## methylated a-SiO2 slab modeling SiOCH, bearing 2.8 Si-CH3 groups and 1.4 OH groups per nm², HfCl4 adsorbed, 1.45 nm² cell, gas at 10 Pa
transition-state theory on optB88-vdW//r2SCAN+rVV10 results
remark: not checked against measurements; one patch of a glass that a learned potential made; the slab may have a lower form
log10 of the equilibrium fractional coverage by the intact molecule, ignoring reactions (250 °C): -3.8